DFT results

compound & symmetry & system & theory & result \\
\hline
Ag$_{2}$In$_{2}$Te$_{3}$S & C2, monoclinic & F atom occupying a Te lattice site, site 2a at 0 0.73 0 & hybrid DFT (HSE06) & E(0/+) - E$_{VBM}$ 1.05 eV; E$_{CBM}$ - E(0/+) 0.01 eV \\
Zr4CoP & P4/mcc & (100) surface, ending in half a plane of P over Zr & DFT (r2SCAN) & directionally averaged tensile surface stress -0.1 N/m \\
HfTeSe (100) surface & C2/m, monoclinic & top layer Te, then Se & r2SCAN+rVV10 & surface energy 0.2 J/m^2 \\
Gd$_{3}$(BO$_{3}$)S$_{3}$ (001) surface & P$\bar{1}$, triclinic & top layer S, then S and Gd, from the bulk band edges & hybrid DFT (HSE06) & electron affinity (EA) 4.5 eV \\